Calculations on a P-on-Zr substitution ($\mathrm{P_{Zr}}$) in monoclinic zirconium(IV) oxide (P2$_1$/c) with the study of a defect in HSE06 (with r2SCAN's lattice and size correction) yield an acceptor transition level of the defect above the valence band maximum (HSE06) of 2.88 eV, a deepest defect level from the nearest band edge (HSE06) of 2.38 eV and a HSE06 phosphorus donor ionization energy of 2.38 eV.

With r2SCAN+rVV10, we obtain for Cd24Be7CrSe32 (P-43m) (remark: the magnetic order is undecided) a maximum magnetic moment on an individual atom of 3.39 Bohr magnetons and a saturation magnetization of 0.03 T.

Calculations on La3Ga5ZrO14 (P321) with DD-RSH-CAM with spin-orbit coupling yield a calculated bandgap energy of 6.99 eV.

With r2SCAN+rVV10, we obtain for monoclinic lithium lead triiodide (P2$_1$/m) a bulk modulus B of 14 GPa.

With r2SCAN+rVV10, we obtain for La4Pt3Te (P63/mmc) a ρ$_{calc}$ of 9.15 g/cm³, a cohesion energy of 6.08 eV/atom and a N(E$_F$) of 0.19 per eV per atom.

With optB86b-vdW, we obtain for ThNF (R-3m) a net spin moment of 0.00 μ_B/atom.

With DFT-r2SCAN, we obtain for an InPt₂Tb(112̄0) slab (P6₃/mmc) a non-dissociative H$_2$O adsorption energy with the r2SCAN functional of -0.97 eV.

With r2SCAN+U, we obtain for CaV5O7 (P21) a volume per atom of 10.4 Å³/atom.